First-principles data

Calculations on Li₂PtSi (space group P6₃/mmc) with DFT (r2SCAN) yield a mean absorption of a small sphere in water from 700 to 1350 nm of 12.4 μm² per μm³ and a mean absorption of a small sphere in water from 400 to 700 nm of 22.3 μm² per μm³.
Calculations on ZrNb₂Os (space group P4₂/mmc) (wavelength: 633, thickness: 10) with DFT (r2SCAN) yield a mean absorption of a small sphere in water from 700 to 1350 nm of 3.3 μm² per μm³ and a mean ε2 of the transitions between bands from 800 to 2500 nm of 59.2.
Calculations on Y₆Se₅ (space group C2/m) with DFT (r2SCAN) yield a mean absorption of a small sphere in water from 700 to 1350 nm of 5.9 μm² per μm³ and a mean absorption of a small sphere in water from 400 to 700 nm of 43.7 μm² per μm³.
With r²SCAN+rVV10, we obtain for HgGe3Te4 (space group Pm-3m) a mean absorption of a small sphere in water from 700 to 1350 nm of 1.6 μm² per μm³ and a mean absorption of a small sphere in water from 400 to 700 nm of 7.7 μm² per μm³.
Calculations on TiReTc (space group P3m1) with DFT (r2SCAN) yield a mean absorption of a small sphere in water from 700 to 1350 nm of 2.6 μm² per μm³ and a mean absorption of a small sphere in water from 400 to 700 nm of 8.4 μm² per μm³.
With DFT (r2SCAN), we obtain for SrCaPt (space group Pnma) a mean absorption of a small sphere in water from 700 to 1350 nm of 5.1 μm² per μm³ and a mean absorption of a small sphere in water from 400 to 700 nm of 35.1 μm² per μm³.
Calculations on RbSrRh₄As₄ (space group Cmmm) with DFT (r2SCAN) yield a mean absorption of a small sphere in water from 700 to 1350 nm of 9.4 μm² per μm³ and a mean absorption of a small sphere in water from 400 to 700 nm of 16.4 μm² per μm³.
Calculations on LuMgPd₂ (space group R3̄m) with DFT (r2SCAN) yield a mean absorption of a small sphere in water from 700 to 1350 nm of 4.3 μm² per μm³ and a mean absorption of a small sphere in water from 400 to 700 nm of 33.5 μm² per μm³.
With DFT (r2SCAN), we obtain for Nb₆RuPd (space group Pm3̄) (wavelength: 633, thickness: 10) a mean absorption of a small sphere in water from 700 to 1350 nm of 2.5 μm² per μm³ and a mean ε2 of the transitions between bands from 800 to 2500 nm of 72.9.
Calculations on CaScNi₂As₂ (space group P6₃/mmc) with DFT (r2SCAN) yield a mean absorption of a small sphere in water from 700 to 1350 nm of 6.6 μm² per μm³ and a mean absorption of a small sphere in water from 400 to 700 nm of 13.6 μm² per μm³.
With DFT (r2SCAN), we obtain for ZrNiP₈ (space group P3̄1c) a mean absorption of a small sphere in water from 700 to 1350 nm of 7.5 μm² per μm³ and a mean absorption of a small sphere in water from 400 to 700 nm of 13.7 μm² per μm³.
Calculations on Hg7Sb2 (space group R-3) with r²SCAN+rVV10 yield a mean absorption of a small sphere in water from 700 to 1350 nm of 2.2 μm² per μm³ and a mean absorption of a small sphere in water from 400 to 700 nm of 11.1 μm² per μm³.
With DFT (r2SCAN), we obtain for CaNiZnSi (space group Cmcm) a mean absorption of a small sphere in water from 700 to 1350 nm of 5.1 μm² per μm³ and a mean absorption of a small sphere in water from 400 to 700 nm of 33.8 μm² per μm³.
With DFT (PBE), we obtain for Mg₂PtCd (space group Fm3̄m) (wavelength: 633, thickness: 10) a mean absorption of a small sphere in water from 700 to 1350 nm of 3.5 μm² per μm³ and a mean ε2 of the transitions between bands from 800 to 2500 nm of 21.9.
With DFT (r2SCAN), we obtain for A15 Ti₃Hg (space group Pm3̄n) a mean absorption of a small sphere in water from 700 to 1350 nm of 3.5 μm² per μm³ and a mean absorption of a small sphere in water from 400 to 700 nm of 18.9 μm² per μm³.
With DFT (r2SCAN), we obtain for SrPt₂Al₂ (space group I4/mmm) a mean absorption of a small sphere in water from 700 to 1350 nm of 4.1 μm² per μm³ and a mean absorption of a small sphere in water from 400 to 700 nm of 30.8 μm² per μm³.
Calculations on Pd3Si (space group R-3c) (wavelength: 633, thickness: 10) with DFT (PBEsol) yield a mean absorption of a small sphere in water from 700 to 1350 nm of 3.7 μm² per μm³ and a mean ε2 of the transitions between bands from 800 to 2500 nm of 53.5.
With DFT (PBEsol), we obtain for CaPd3Si2 (space group P6/mmm) (wavelength: 633, thickness: 10) a mean absorption of a small sphere in water from 700 to 1350 nm of 6.8 μm² per μm³ and a mean ε2 of the transitions between bands from 800 to 2500 nm of 27.2.
With DFT (r2SCAN), we obtain for AgSn₄As₄P (space group R3̄m) a mean absorption of a small sphere in water from 700 to 1350 nm of 4.6 μm² per μm³ and a mean absorption of a small sphere in water from 400 to 700 nm of 7.9 μm² per μm³.
With DFT (r2SCAN), we obtain for ScIr₇ (space group Fm3̄m) a mean absorption of a small sphere in water from 700 to 1350 nm of 2.3 μm² per μm³ and a mean absorption of a small sphere in water from 400 to 700 nm of 10.2 μm² per μm³.
With DFT (r2SCAN), we obtain for LuNiGa₄ (space group Cmcm) a mean absorption of a small sphere in water from 700 to 1350 nm of 3.9 μm² per μm³ and a mean absorption of a small sphere in water from 400 to 700 nm of 11.3 μm² per μm³.
Calculations on Ca₂Cu (space group Pnma) with r²SCAN+rVV10 yield a mean absorption of a small sphere in water from 700 to 1350 nm of 4.7 μm² per μm³ and a mean absorption of a small sphere in water from 400 to 700 nm of 59.7 μm² per μm³.
Calculations on PdPtGa (space group Pnma) with DFT (r2SCAN) yield a mean absorption of a small sphere in water from 700 to 1350 nm of 4.6 μm² per μm³ and a mean absorption of a small sphere in water from 400 to 700 nm of 18.0 μm² per μm³.
With DFT (PBEsol), we obtain for PdSb₂ (palladium diantimonide) (space group Fm3̄m) (wavelength: 633, thickness: 10) a mean absorption of a small sphere in water from 700 to 1350 nm of 3.8 μm² per μm³ and a mean ε2 of the transitions between bands from 800 to 2500 nm of 60.0.